Calculated properties

Compound	Symmetry	Case	Method	Mean outward relaxation of the nearest neighbours around the defect [Å]	Displacement d_max of the most displaced host atom [Å]
strontium lead oxide (Sr4PbO5)	I4	neutral Pb vacancy, 40-atom supercell	HSE06	0.869	0.869
Al2In2N3P	Pm	neutral In antisite on the P site (next to 2 Al and 2 In), 32-atom supercell	r²SCAN	0.192	0.250
Mg4Ag3In	P4/mmm	neutral In vacancy, 64-atom cell	r²SCAN	-0.081	0.198
intermetallic MgRuNiGa	F-43m	neutral Ni antisite on the Ga site, 32-atom supercell	r²SCAN	-0.024	0.035
tin germanide (SnGe13)	Cm	neutral Ge vacancy (site 3 of 13), 42-atom supercell	PBEsol	-0.445	0.486
titanium tin platinum selenide (TiSnPt2Se8)	P3m1	neutral Se vacancy (site 1 of 8), 36-atom supercell	r²SCAN+D3(BJ)	0.384	0.403
protactinium diphosphide (PaP2)	P4/nmm	neutral Pa vacancy, 24-atom supercell	r²SCAN	-0.100	0.300
NbSi4C5	P3m1	neutral Si vacancy (site 4 of 4), 70-atom cell	r²SCAN	0.224	0.243
ordered Mg0.75Zn0.25La	P4/mmm	neutral Zn vacancy, 32-atom supercell	r²SCAN	-0.050	0.129
ordered Sn0.5Ge0.5O2	C2/m	neutral Ge vacancy, 36-atom supercell	HSE06	0.141	0.256
AsSeS	P1	neutral As vacancy (site 2 of 2), 36-atom cell	r²SCAN+D3(BJ)	0.152	1.926
PtSbSi	Pbca	neutral Sb antisite on the Pt site, 24-atom supercell	r²SCAN	0.203	0.301
hafnium cobalt silicide (Hf2Co3Si4)	P21/c	neutral Co vacancy (6-fold site), 36-atom supercell	PBEsol	-0.038	0.122
F2I2O6Sn	P21	neutral I vacancy (site 2 of 2), 44-atom supercell	r²SCAN+D3(BJ)	-0.585	1.698
intermetallic TiNbPdZn	P4mm	neutral Zn antisite on the Nb site, 32-atom supercell	r²SCAN	-0.033	0.088
intermetallic BaCuZnAl	R3m	neutral Cu vacancy, 32-atom supercell	r²SCAN	0.020	0.192